{"formula": "KCuMnSe3", "sg": "P21/m", "xc": "r²SCAN", "distance between the nearest copper and selenium atoms [Å]": 2.42, "distance between the nearest manganese and selenium atoms [Å]": 2.52, "distance between the nearest potassium and selenium atoms [Å]": 3.33}
{"formula": "TaCo₂Zn", "sg": "No. 225", "xc": "r²SCAN", "distance between the nearest cobalt and zinc atoms [Å]": 2.56, "distance between the nearest tantalum and cobalt atoms [Å]": 2.56}
{"formula": "CaNiAgGe₂", "sg": "No. 119", "xc": "r²SCAN", "shortest Ge–Ge bond length [Å]": 2.48, "distance between the nearest silver and germanium atoms [Å]": 2.49, "distance between the nearest nickel and germanium atoms [Å]": 2.49, "distance between the nearest calcium and germanium atoms [Å]": 3.24}
{"formula": "BaIr₂Si₂", "sg": "No. 70", "xc": "r²SCAN", "distance between the nearest iridium and silicon atoms [Å]": 2.36, "distance between the nearest barium and silicon atoms [Å]": 3.35}